r2SCAN+rVV10 predicts that RbCaGeBr5 (C2/c) has an electron effective mass m* of 1.40 m_e.
r2SCAN+U predicts that PtCu4O5 (P2/m, #10) has a Cu–O nearest-neighbor distance of 1.94 angstrom and a Pt–O nearest-neighbor distance of 2.02 angstrom.
r2SCAN+rVV10 gives C10H6Cl4GaNSe2 (P-1, #2) an electron effective mass m* of 5.10 m_e.
r2SCAN gives NiCr3As4 (P2/m, #10) a maximum ρλ over the transport axes of 29.7 ×10⁻¹⁶ Ω m² and a transport spin polarisation of 26 %.
r2SCAN gives ZnAg3Mg (C2/c, #15) a maximum ρλ over the transport axes of 13.1 ×10⁻¹⁶ Ω m².
r2SCAN predicts that BiIn5Ca6 (Cmmm, #65) has a V/N of 29 Å3/atom.
r2SCAN+rVV10 predicts that SnCa3I8 (R-3m, #166) has an effective hole mass parallel to the ab plane of 1.4 m_e.
r2SCAN gives Sn2BaF6 (C2/c, #15) a C46 of 3.1 GPa.